Simulation summary

With r2SCAN, we obtain for the Pt-Cu-In compound Pt5Cu2In (space group Pbam) a product of resistivity and electron mean free path along the least favourable axis of 16.4 ×10⁻¹⁶ Ω m².
With r²SCAN+rVV10 shifted to the HSE06 gap, we obtain for HgGe2Br4 (space group Cm) a long-wavelength refractive index of 2.47, an optical dielectric constant of 6.09, a refractive index at 589 nm of 2.83, a Δn(λ → ∞) of 0.425, a birefringence Δn at 589 nm of 0.882 and an absorption threshold for vertical transitions at α = 1 μm⁻¹ of 2.40 eV.
Calculations on C18H24Cl2N4O2 (space group P-1) with r²SCAN+rVV10 shifted to the HSE06 gap yield an absorption threshold for vertical transitions at α = 1 μm⁻¹ of 4.73 eV, a calculated E_onset − E_g of 0.12 eV, an absorption threshold for vertical transitions at α = 10 μm⁻¹ of 4.86 eV, an absorption coefficient at 589 nm from direct transitions of 0.00 per μm and an ideal solar cell efficiency for a 0.5 μm thick absorber with direct absorption only of 0.0 %.
With r²SCAN+rVV10, we obtain for CsUS3 (space group Pm-3m) a m_e* (DOS) of 6.6 m₀, an effective density of states at the conduction band edge at 300 K of 4.2e+20 cm⁻³, an energy difference from the first conduction band to the next with the same spin of 0.00 eV, an effective hole mass of 0.62 m₀, a valence-band density-of-states effective mass of 3.0 m₀ and an effective density of states in the valence band at 300 K of 1.3e+20 cm⁻³.
With r2SCAN, we obtain for the Sr-Y-Zn compound Sr5YZn6 (space group Cmmm) a ⟨q_Bader⟩(Sr) of 1.23 e, a ⟨q_Bader⟩(Y) of 1.44 e and a ⟨q_Bader⟩(Zn) of -1.26 e.
With r²SCAN+rVV10, we obtain for CeSb3S6 (space group P21/m) a total magnetic moment per atom of 0.10 Bohr magnetons per atom.
Calculations on the Nb-Cr-Ni compound NbCrNi (space group Amm2) with r2SCAN yield a total magnetic moment per atom of 0.17 Bohr magnetons per atom.
Calculations on GeBrF (space group P21/m) with r²SCAN+rVV10 yield an atomic volume of 23.0 Å³/atom.
With r²SCAN with spin–orbit coupling, we obtain for LiTl2GaI4 (lithium thallium gallium iodide) (space group P2/m) a valence-band spin splitting Δ_v of 0.00 meV, a valence-band linear Rashba/Dresselhaus spin-splitting coefficient of 0.00 eV Å, a conduction-electron spin splitting of 0.00 meV and a linear spin-splitting coefficient of the conduction band of 0.00 eV Å.
With r²SCAN+rVV10, we obtain for K2MgCdSb2 (potassium magnesium cadmium antimonide) (space group P-4m2) a C11 of 61.3 GPa, a C12 of 9.1 GPa, a C13 of 15.6 GPa, a C33 of 42.3 GPa, a C44 of 11.3 GPa and a C66 of 19.3 GPa.
With r2SCAN, we obtain for Hf4MnCuP2 (hafnium manganese copper phosphide) (space group Pm) an atomic volume of 16.7 Å³/atom.
With r2SCAN, we obtain for La4Ni3Si (lanthanum nickel silicide) (space group Pmm2) a volume-specific absorption cross-section σ_abs/V of a small sphere in H₂O (400–700 nm) of 15 μm²/μm³ and a volume-specific absorption cross-section σ_abs/V of a small sphere in H₂O (700–1350 nm) of 5.5 μm²/μm³.
Calculations on Mn3Si4 (manganese silicide) (space group I4/mmm) with r2SCAN (remark: metallic, and in good metals electrons carry most of the heat) yield a B/G of 2.65, a v_l of 7.59 km s⁻¹, a transverse sound velocity of 3.80 km s⁻¹, a mean sound velocity v_m of 4.27 km s⁻¹, a Debye temperature T_D of 574 K and a minimum lattice thermal conductivity of 1.7 W/(m K).
With r²SCAN+U, we obtain for RbBaMoF6 (rubidium barium molybdenum fluoride) (space group P-31c) a fully spin-polarised energy range at the top of the valence band of 3.02 eV and an E_CBM(opposite spin) − E_CBM of 0.09 eV.
Calculations on C9H17NO3 (space group P21) with r²SCAN+rVV10 yield an energy separation between the two highest valence bands of 0.00 eV.
With r2SCAN, we obtain for YNiGe2 (yttrium nickel germanide) (space group Cmcm) a bulk modulus K of 110 GPa.